First-principles data

baddeleyite-type hafnia, H–In defect pair (H$_\text{i}$–In$_\text{Hf}$), charge -1, spin 1/2, about C1 symmetry, nucleus: Hf with 7 O at 2.10 to 2.24 Å and 1 H at 2.38 Å, with the most spin by hybrid DFT (HSE06) (remark: this charge is never the stable one) => N↑ − N↓ in the atom's Voronoi cell 0.301 electrons, atomic s spin population ρ$_s$ (PAW sphere) 0.002 electrons, site-projected net spin of p character (PAW sphere) 0.003 electrons, N$_d$↑ − N$_d$↓ in the atom's PAW sphere 0.265 electrons
4H-silicon carbide, complex formed by Si-site vanadium and antisite Si on the C sublattice, 4H polytype, charge +2, spin 1/2, on the hexagonal site of C and the hexagonal site of Si, about Cs symmetry, nucleus: Si with 4 C at 1.88 to 1.90 Å, 3.59 Å from the atom with the most spin, mean of 2 alike by PBEsol on HSE06 geometries => N↑ − N↓ in the atom's Voronoi cell 0.007 electrons